Relaxed structures from a DFT study of HCOOH adsorbed on Rh(111) precovered with 1.9 (EtCp) per nm²

They can include metastable forms and reference structures, such as a clean host or a free molecule. Learned potentials proposed many of the starting structures, and made any amorphous part.

A slab (C22H29O2Rh100), relaxed in rev-vdW-DF2 with the first 50 atoms held:
153
Lattice="13.4753 0 0 -6.7377 11.67 0 0 0 25" pbc="T T F"
Rh 0 1.556 6
Rh 2.695 1.556 6
Rh 5.39 1.556 6
Rh 8.085 1.556 6
Rh 10.78 1.556 6
Rh -1.347 3.89 6
Rh 1.348 3.89 6
Rh 4.043 3.89 6
Rh 6.738 3.89 6
Rh 9.433 3.89 6
Rh -2.695 6.224 6
Rh 0 6.224 6
Rh 2.695 6.224 6
Rh 5.39 6.224 6
Rh 8.085 6.224 6
Rh -4.043 8.558 6
Rh -1.347 8.558 6
Rh 1.348 8.558 6
Rh 4.043 8.558 6
Rh 6.738 8.558 6
Rh -5.39 10.892 6
Rh -2.695 10.892 6
Rh 0 10.892 6
Rh 2.695 10.892 6
Rh 5.39 10.892 6
Rh 1.348 0.778 8.2
Rh 4.043 0.778 8.2
Rh 6.738 0.778 8.2
Rh 9.433 0.778 8.2
Rh 12.128 0.778 8.2
Rh 0 3.112 8.2
Rh 2.695 3.112 8.2
Rh 5.39 3.112 8.2
Rh 8.085 3.112 8.2
Rh 10.78 3.112 8.2
Rh -1.347 5.446 8.2
Rh 1.348 5.446 8.2
Rh 4.043 5.446 8.2
Rh 6.738 5.446 8.2
Rh 9.433 5.446 8.2
Rh -2.695 7.78 8.2
Rh 0 7.78 8.2
Rh 2.695 7.78 8.2
Rh 5.39 7.78 8.2
Rh 8.085 7.78 8.2
Rh -4.043 10.114 8.2
Rh -1.347 10.114 8.2
Rh 1.348 10.114 8.2
Rh 4.043 10.114 8.2
Rh 6.738 10.114 8.2
Rh 8.089 0.007 10.348
Rh -1.339 2.334 10.363
Rh 1.34 2.334 10.362
Rh 4.034 2.332 10.351
Rh 9.438 2.344 10.366
Rh 6.738 2.357 10.376
Rh -0.002 4.686 10.383
Rh 2.696 4.676 10.366
Rh 5.402 4.665 10.366
Rh 8.083 4.672 10.375
Rh 10.774 4.665 10.364
Rh -1.339 6.987 10.372
Rh 1.346 6.999 10.374
Rh 4.046 6.998 10.371
Rh 6.749 7.005 10.376
Rh 9.426 7 10.372
Rh -2.691 9.335 10.376
Rh 0.015 9.325 10.362
Rh 2.688 9.329 10.362
Rh 5.385 9.345 10.379
Rh -5.398 9.352 10.359
Rh -4.045 11.656 10.393
Rh -1.351 11.665 10.368
Rh 4.061 11.661 10.376
Rh 6.737 11.668 10.375
Rh 8.074 1.531 12.506
Rh 2.716 1.579 12.507
Rh 5.379 1.558 12.514
Rh 10.758 1.57 12.506
Rh -1.362 3.887 12.52
Rh 1.348 3.865 12.51
Rh 4.039 3.878 12.514
Rh -2.681 6.228 12.508
Rh 5.368 6.228 12.506
Rh -4.043 8.556 12.502
Rh -1.357 8.558 12.497
Rh 4.052 8.569 12.507
Rh 6.734 8.55 12.503
Rh 0.013 10.904 12.503
Rh 2.679 10.898 12.511
Rh -0.014 1.57 12.6
Rh 9.43 3.879 12.608
Rh 2.7 6.199 12.597
Rh -2.673 10.885 12.621
Rh 6.728 3.875 12.747
Rh 8.092 6.244 12.688
Rh 1.355 8.57 12.673
Rh -5.391 10.892 12.674
Rh -0.006 6.208 12.767
Rh 5.359 10.9 12.755
H -2.863 8.669 14.4
C -0.017 0.988 14.628
C 8.931 4.203 14.637
C 2.225 6.482 14.63
C 1.184 0.133 14.664
C 8.787 5.675 14.678
C 7.387 6.007 14.719
C 2.132 7.954 14.656
C 0.748 8.342 14.72
C -5.965 10.425 14.717
C 12.284 0.085 14.775
C 7.556 3.644 14.77
C 6.625 4.743 14.755
C 0.833 5.972 14.785
C -0.056 7.105 14.77
C 6.034 10.398 14.765
O -2.542 10.999 14.845
H 7.829 1.514 14.908
H 5.308 1.874 14.931
H -1.407 4.157 14.904
H 2.788 10.868 14.893
H 2.15 0.506 15.006
H 10.634 1.45 14.966
H 9.581 6.327 15.048
H 2.961 8.58 14.99
H 1.097 3.857 15.054
H 6.981 6.941 15.112
H 0.389 9.292 15.123
H -5.365 9.603 15.112
H -0.013 1.927 15.191
H 9.738 3.736 15.216
H 5.612 4.692 15.158
H 3.03 5.986 15.188
H -1.058 7.093 15.197
H 5.491 9.546 15.178
O -2.809 8.818 15.438
C 11.073 0.592 15.522
C 7.364 2.336 15.498
C 0.594 4.704 15.568
C -2.627 10.096 15.678
C 5.93 1.967 15.843
C -0.863 4.365 15.849
C 3.249 11.244 15.83
H 9.185 0.027 16.431
H 5.893 0.998 16.361
H 7.964 2.4 16.429
H -1.383 5.192 16.357
H 3.646 10.382 16.389
H 11.449 1.021 16.473
H 5.46 2.724 16.491
H -0.947 3.474 16.491
H 1.133 4.824 16.531
H -2.55 10.318 16.758

A slab (C22H29O2Rh100), relaxed in rev-vdW-DF2 with the first 50 atoms held:
153
Lattice="13.4753 0 0 -6.7377 11.67 0 0 0 25" pbc="T T F"
Rh 0 1.556 6
Rh 2.695 1.556 6
Rh 5.39 1.556 6
Rh 8.085 1.556 6
Rh 10.78 1.556 6
Rh -1.347 3.89 6
Rh 1.348 3.89 6
Rh 4.043 3.89 6
Rh 6.738 3.89 6
Rh 9.433 3.89 6
Rh -2.695 6.224 6
Rh 0 6.224 6
Rh 2.695 6.224 6
Rh 5.39 6.224 6
Rh 8.085 6.224 6
Rh -4.043 8.558 6
Rh -1.347 8.558 6
Rh 1.348 8.558 6
Rh 4.043 8.558 6
Rh 6.738 8.558 6
Rh -5.39 10.892 6
Rh -2.695 10.892 6
Rh 0 10.892 6
Rh 2.695 10.892 6
Rh 5.39 10.892 6
Rh 1.348 0.778 8.2
Rh 4.043 0.778 8.2
Rh 6.738 0.778 8.2
Rh 9.433 0.778 8.2
Rh 12.128 0.778 8.2
Rh 0 3.112 8.2
Rh 2.695 3.112 8.2
Rh 5.39 3.112 8.2
Rh 8.085 3.112 8.2
Rh 10.78 3.112 8.2
Rh -1.347 5.446 8.2
Rh 1.348 5.446 8.2
Rh 4.043 5.446 8.2
Rh 6.738 5.446 8.2
Rh 9.433 5.446 8.2
Rh -2.695 7.78 8.2
Rh 0 7.78 8.2
Rh 2.695 7.78 8.2
Rh 5.39 7.78 8.2
Rh 8.085 7.78 8.2
Rh -4.043 10.114 8.2
Rh -1.347 10.114 8.2
Rh 1.348 10.114 8.2
Rh 4.043 10.114 8.2
Rh 6.738 10.114 8.2
Rh 8.089 0.007 10.347
Rh -1.34 2.332 10.362
Rh 1.34 2.334 10.362
Rh 4.034 2.333 10.351
Rh 9.437 2.344 10.365
Rh 6.737 2.356 10.376
Rh -0.003 4.684 10.379
Rh 2.696 4.676 10.367
Rh 5.404 4.664 10.367
Rh 8.083 4.672 10.376
Rh 10.774 4.665 10.364
Rh -1.34 6.987 10.372
Rh 1.347 7 10.375
Rh 4.045 6.997 10.372
Rh 6.75 7.005 10.376
Rh 9.426 7.001 10.373
Rh -2.691 9.336 10.377
Rh 0.014 9.326 10.362
Rh 2.686 9.328 10.365
Rh 5.385 9.343 10.376
Rh -5.397 9.353 10.361
Rh -4.045 11.656 10.394
Rh -1.351 11.665 10.37
Rh 4.059 11.659 10.374
Rh 6.737 11.668 10.373
Rh 8.076 1.529 12.505
Rh 2.717 1.58 12.507
Rh 5.379 1.56 12.515
Rh 10.757 1.573 12.504
Rh -1.362 3.888 12.518
Rh 1.351 3.864 12.507
Rh 4.042 3.881 12.515
Rh -2.68 6.226 12.509
Rh 5.37 6.229 12.507
Rh 6.735 8.55 12.503
Rh -4.043 8.557 12.504
Rh -1.358 8.56 12.497
Rh 4.049 8.569 12.506
Rh 0.014 10.904 12.505
Rh 2.678 10.897 12.51
Rh -0.02 1.573 12.602
Rh 9.435 3.881 12.607
Rh 2.706 6.21 12.602
Rh -2.676 10.887 12.624
Rh -0.001 6.207 12.741
Rh 8.091 6.243 12.691
Rh 1.352 8.573 12.693
Rh -5.392 10.897 12.681
Rh 5.362 10.897 12.728
Rh 6.732 3.872 12.752
H -2.84 8.674 14.4
C -0.071 0.99 14.635
C 8.947 4.207 14.638
C 2.228 6.52 14.637
C 12.249 0.059 14.744
C 1.145 0.158 14.678
C 8.789 5.677 14.679
C 7.387 5.996 14.723
C 2.067 7.99 14.684
C 0.664 8.308 14.732
C -5.973 10.44 14.722
C 6.027 10.383 14.744
C 7.579 3.634 14.776
C 6.637 4.724 14.762
C 0.86 5.947 14.75
C -0.083 7.035 14.759
O -2.572 11.011 14.844
H 7.875 1.504 14.921
H 5.347 1.846 14.934
H 2.105 0.547 15.02
H 10.583 1.403 14.96
H 1.269 3.849 14.984
H 9.577 6.336 15.05
H 2.856 8.654 15.042
H 6.972 6.926 15.117
H 0.257 9.239 15.128
H -5.361 9.631 15.124
H -0.096 1.934 15.191
H 9.766 3.748 15.208
H 5.626 4.664 15.169
H 3.052 6.052 15.189
H -1.083 6.958 15.191
H 5.486 9.526 15.152
H -0.421 4.309 15.267
H 3.46 11.379 15.276
C 10.975 0.476 15.433
C 0.622 4.629 15.441
O -2.797 8.825 15.438
C 7.399 2.324 15.505
C -2.648 10.107 15.678
C 5.967 1.942 15.847
H 5.937 0.972 16.363
H 7.994 2.396 16.439
H 5.49 2.693 16.496
H -2.592 10.333 16.758
C 11.187 0.722 16.934
C 0.908 4.71 16.948
H 11.918 1.526 17.109
H 1.955 4.988 17.142
H 10.241 1.013 17.416
H 0.721 3.739 17.431
H 0.263 5.462 17.428
H 4.822 11.484 17.432

A slab (C22H29O2Rh100), relaxed in rev-vdW-DF2 with the first 50 atoms held:
153
Lattice="13.4753 0 0 -6.7377 11.67 0 0 0 25" pbc="T T F"
Rh 0 1.556 6
Rh 2.695 1.556 6
Rh 5.39 1.556 6
Rh 8.085 1.556 6
Rh 10.78 1.556 6
Rh -1.347 3.89 6
Rh 1.348 3.89 6
Rh 4.043 3.89 6
Rh 6.738 3.89 6
Rh 9.433 3.89 6
Rh -2.695 6.224 6
Rh 0 6.224 6
Rh 2.695 6.224 6
Rh 5.39 6.224 6
Rh 8.085 6.224 6
Rh -4.043 8.558 6
Rh -1.347 8.558 6
Rh 1.348 8.558 6
Rh 4.043 8.558 6
Rh 6.738 8.558 6
Rh -5.39 10.892 6
Rh -2.695 10.892 6
Rh 0 10.892 6
Rh 2.695 10.892 6
Rh 5.39 10.892 6
Rh 1.348 0.778 8.2
Rh 4.043 0.778 8.2
Rh 6.738 0.778 8.2
Rh 9.433 0.778 8.2
Rh 12.128 0.778 8.2
Rh 0 3.112 8.2
Rh 2.695 3.112 8.2
Rh 5.39 3.112 8.2
Rh 8.085 3.112 8.2
Rh 10.78 3.112 8.2
Rh -1.347 5.446 8.2
Rh 1.348 5.446 8.2
Rh 4.043 5.446 8.2
Rh 6.738 5.446 8.2
Rh 9.433 5.446 8.2
Rh -2.695 7.78 8.2
Rh 0 7.78 8.2
Rh 2.695 7.78 8.2
Rh 5.39 7.78 8.2
Rh 8.085 7.78 8.2
Rh -4.043 10.114 8.2
Rh -1.347 10.114 8.2
Rh 1.348 10.114 8.2
Rh 4.043 10.114 8.2
Rh 6.738 10.114 8.2
Rh 5.379 0.009 10.395
Rh 8.089 0.009 10.369
Rh 10.787 -0.001 10.363
Rh 13.467 0.004 10.362
Rh -1.351 2.349 10.38
Rh 1.348 2.339 10.363
Rh 4.057 2.33 10.361
Rh 6.735 2.334 10.373
Rh 9.424 2.33 10.365
Rh -0.001 4.667 10.372
Rh 2.697 4.665 10.369
Rh 5.403 4.668 10.378
Rh 8.073 4.662 10.377
Rh 10.787 4.652 10.373
Rh -1.328 6.988 10.368
Rh 1.338 6.996 10.369
Rh 4.038 7.008 10.377
Rh 6.732 7.021 10.372
Rh 9.436 6.994 10.351
Rh -2.695 9.34 10.366
Rh 0.005 9.344 10.351
Rh 2.71 9.325 10.377
Rh 5.388 9.335 10.372
Rh 8.071 9.328 10.367
Rh -4.043 11.664 10.377
Rh -0.008 1.538 12.511
Rh 2.68 1.56 12.509
Rh 10.771 1.555 12.517
Rh 4.019 3.896 12.505
Rh 9.441 3.903 12.508
Rh -2.72 6.237 12.499
Rh 2.701 6.235 12.509
Rh 5.384 6.212 12.501
Rh 8.09 6.232 12.509
Rh -4.046 8.537 12.509
Rh -1.35 8.558 12.499
Rh 1.335 8.567 12.518
Rh -5.386 10.903 12.505
Rh -0.001 10.86 12.505
Rh 2.67 10.899 12.509
Rh 8.103 1.547 12.621
Rh 1.356 3.875 12.59
Rh -2.715 10.869 12.627
Rh 5.375 10.908 12.597
Rh 5.382 1.549 12.675
Rh -1.358 3.899 12.716
Rh 6.746 3.903 12.712
Rh 0.009 6.247 12.726
Rh 4.032 8.547 12.713
Rh 6.754 8.567 12.724
H 2.194 0.408 14.447
C 6.263 1.236 14.649
C 0.891 4.119 14.628
C 5.302 10.369 14.633
C 7.633 1.814 14.674
C 5.285 2.29 14.709
C 7.421 3.287 14.705
C -0.499 3.613 14.698
C 6.011 3.574 14.73
C -1.397 4.736 14.741
C 0.787 5.589 14.702
C 4.726 8.07 14.739
C 4.182 9.402 14.7
C 6.532 9.561 14.707
H 10.51 1.759 14.842
C -0.595 5.988 14.799
C 6.209 8.161 14.797
H 7.145 6.225 14.932
O -2.653 10.643 14.852
H 6.089 0.22 15.012
H -1.92 7.679 14.994
H 0.462 8.611 15.015
H 4.276 2.19 15.114
H -0.733 2.621 15.087
H 8.18 3.969 15.095
H 5.567 4.482 15.142
H 1.616 6.208 15.05
H -4.47 7.95 15.122
H 3.198 9.671 15.09
H 7.469 9.985 15.066
H 1.689 3.601 15.173
H -2.407 4.698 15.156
H 4.196 7.207 15.15
H 5.245 11.318 15.177
H 8.685 0.091 15.391
O 2.314 0.267 15.474
C 7.031 7.136 15.552
C -1.103 7.193 15.563
C 8.586 1.157 15.666
C -3.397 11.148 15.695
C 9.965 1.786 15.809
C -0.043 8.232 15.924
C 8.411 7.617 15.993
H 9.908 2.839 16.123
H 6.447 6.828 16.442
H -0.508 9.096 16.422
H -1.572 6.814 16.494
H 8.968 6.801 16.478
H 10.566 1.245 16.555
H 0.723 7.816 16.598
H 8.086 1.173 16.658
H 8.339 8.452 16.709
H -3.239 10.954 16.771

A slab (C22H29O2Rh100), relaxed in rev-vdW-DF2 with the first 50 atoms held:
153
Lattice="13.4753 0 0 -6.7377 11.67 0 0 0 25" pbc="T T F"
Rh 0 1.556 6
Rh 2.695 1.556 6
Rh 5.39 1.556 6
Rh 8.085 1.556 6
Rh 10.78 1.556 6
Rh -1.347 3.89 6
Rh 1.348 3.89 6
Rh 4.043 3.89 6
Rh 6.738 3.89 6
Rh 9.433 3.89 6
Rh -2.695 6.224 6
Rh 0 6.224 6
Rh 2.695 6.224 6
Rh 5.39 6.224 6
Rh 8.085 6.224 6
Rh -4.043 8.558 6
Rh -1.347 8.558 6
Rh 1.348 8.558 6
Rh 4.043 8.558 6
Rh 6.738 8.558 6
Rh -5.39 10.892 6
Rh -2.695 10.892 6
Rh 0 10.892 6
Rh 2.695 10.892 6
Rh 5.39 10.892 6
Rh 1.348 0.778 8.2
Rh 4.043 0.778 8.2
Rh 6.738 0.778 8.2
Rh 9.433 0.778 8.2
Rh 12.128 0.778 8.2
Rh 0 3.112 8.2
Rh 2.695 3.112 8.2
Rh 5.39 3.112 8.2
Rh 8.085 3.112 8.2
Rh 10.78 3.112 8.2
Rh -1.347 5.446 8.2
Rh 1.348 5.446 8.2
Rh 4.043 5.446 8.2
Rh 6.738 5.446 8.2
Rh 9.433 5.446 8.2
Rh -2.695 7.78 8.2
Rh 0 7.78 8.2
Rh 2.695 7.78 8.2
Rh 5.39 7.78 8.2
Rh 8.085 7.78 8.2
Rh -4.043 10.114 8.2
Rh -1.347 10.114 8.2
Rh 1.348 10.114 8.2
Rh 4.043 10.114 8.2
Rh 6.738 10.114 8.2
Rh 2.696 0.012 10.374
Rh 5.392 0.019 10.382
Rh 8.095 0.002 10.357
Rh 10.783 0.001 10.37
Rh 1.353 2.322 10.381
Rh 4.041 2.333 10.372
Rh 6.73 2.329 10.381
Rh 9.45 2.336 10.382
Rh 12.118 2.33 10.373
Rh -2.699 4.679 10.364
Rh 0.004 4.67 10.368
Rh 2.697 4.669 10.368
Rh 5.382 4.664 10.355
Rh 8.076 4.675 10.378
Rh -4.041 6.998 10.376
Rh -1.339 6.984 10.401
Rh 1.354 7 10.357
Rh 4.039 7.006 10.359
Rh 6.753 6.988 10.379
Rh -5.379 9.332 10.359
Rh -2.693 9.332 10.363
Rh 0.011 9.327 10.381
Rh 2.698 9.342 10.368
Rh 5.396 9.338 10.368
Rh 6.726 11.658 10.372
Rh 0.006 1.554 12.506
Rh 8.063 1.561 12.505
Rh -1.358 3.879 12.507
Rh 1.317 3.877 12.499
Rh 6.74 3.903 12.508
Rh 9.428 3.877 12.505
Rh 5.368 6.217 12.52
Rh 4.056 8.535 12.493
Rh -1.332 8.581 12.503
Rh 6.73 8.563 12.5
Rh -5.387 10.879 12.513
Rh -2.701 10.869 12.51
Rh 0 10.9 12.512
Rh 4.029 3.912 12.572
Rh -0.006 6.183 12.58
Rh -4.05 8.57 12.613
Rh 1.354 8.588 12.557
Rh 2.681 10.907 12.592
Rh 2.681 1.545 12.715
Rh 5.391 1.559 12.741
Rh 10.774 1.564 12.743
Rh -2.697 6.221 12.672
Rh 2.671 6.254 12.66
Rh 5.398 10.873 12.682
Rh 8.057 6.223 12.759
C 1.807 6.581 14.53
C 3.966 3.425 14.615
O 0.605 6.029 14.585
C -4.023 7.965 14.638
C 3.171 11.187 14.632
C 2.82 2.493 14.687
C 5.175 2.584 14.69
C -3.247 5.723 14.716
C -2.827 7.096 14.671
O 1.696 8.069 14.711
C 4.494 10.534 14.67
C 5.518 11.543 14.724
C 10.158 0.979 14.758
C 3.321 1.147 14.767
C 4.806 1.192 14.817
C 11.584 1.189 14.751
C 8.751 5.705 14.765
H 5.572 6.12 14.849
C 8.274 7.064 14.78
H 6.633 8.429 14.949
H -1.949 10.024 14.925
H 8.19 1.81 14.997
H -1.85 7.436 15.021
H 4.616 9.505 15.015
H 1.838 2.806 15.051
H 6.121 2.979 15.072
H -2.631 4.908 15.1
H 0.794 8.189 15.083
H 6.521 11.392 15.128
H 6.622 0.093 15.159
H 2.754 0.31 15.177
H 12.067 2.079 15.164
H 3.931 4.377 15.157
H 8.196 4.861 15.178
H -4.022 8.903 15.208
H 2.337 10.727 15.176
H 9.512 2.93 15.345
H 2.529 6.231 15.298
C 9.189 1.884 15.473
C 7.056 7.569 15.514
C 5.636 0.222 15.642
C 5.963 6.549 15.797
C -1.728 10.525 15.887
H 5.116 7.016 16.322
H 6.331 5.714 16.414
H 7.415 7.997 16.471
H -1.038 9.881 16.454
H -2.663 10.598 16.464
H 5.835 0.707 16.618
C 9.078 1.544 16.966
H 8.712 0.518 17.116
H 10.057 1.63 17.462
H 8.38 2.23 17.47
